Formula, Space group, Method, States at the Fermi level [per eV per atom]
RuNiSrB₂, I4̄m2, DFT-r2SCAN, 0.12
PdNi₄N, C2/c, DFT-r2SCAN, 0.81
PdNi₃Ag₃O₈, C2/m, r²SCAN+U, 0.15
Ga₄PdRh₃La₂, P4̄m2, DFT-r2SCAN, 0.55
Zn₂Pd₃Ca₃, Cmcm, DFT-r2SCAN, 0.36
Ir₂Rh₆V, C2/m, DFT-r2SCAN, 0.94
Ga₆Cr₂Hf₃, Pmmn, DFT-r2SCAN, 0.49
Cr₃GaZn₂Te₈, R3̄m, r²SCAN+rVV10, 0.016
GaZn₂Ta, P4/mmm, DFT-r2SCAN, 0.18
AlZnCu₂, P4/mmm, DFT-r2SCAN, 0.18
AlPd₄MgLi₂, R3̄m, DFT-r2SCAN, 0.30
PtCo₂, C2/m, DFT-r2SCAN, 0.77
Cu₈La₆P₈O₃, C222, DFT-r2SCAN, 0.14
La5GeBi2, Pbam, r²SCAN+rVV10, 0.91
Rh₄TiZr₂As₄, Pm, DFT-r2SCAN, 0.73
Pt₅Pd₄Mg₄, I4/m, DFT-r2SCAN, 0.49
Bi₂SnLa₅, Pbam, r²SCAN+rVV10, 0.94
Zn₃Au₄Mn₂, C2/m, DFT-r2SCAN, 0.38
Ru₅Sc₆Ge, Immm, DFT-r2SCAN, 0.32
VRh₂Si, Cmcm, DFT-r2SCAN, 0.64
Fe2NbGe, Fm-3m, DFT-r2SCAN, 0.29
MgY₂Ge₂, P4/mbm, DFT-r2SCAN, 0.25
Pd₂Mn, Pnma, DFT-r2SCAN, 0.20
Ni₇MgP₂, I4/mmm, DFT-r2SCAN, 0.41
AlGaAg₂Ba, Imm2, DFT-r2SCAN, 0.33
ZnAu₃Ca₂, Cm, DFT-r2SCAN, 0.41
Zn₂Ag₄Ca, I4/mmm, DFT-r2SCAN, 0.36
PaPd6Cu, P4/mmm, DFT-r2SCAN, 0.27
OsBa₂LiN₄, P2₁/m, DFT-r2SCAN, 0.30
YRh4Ga6, P-6m2, DFT-r2SCAN, 0.36
Zn₂Ba₅, C2/c, DFT-r2SCAN, 0.90
AgBa, Pnma, DFT-r2SCAN, 0.66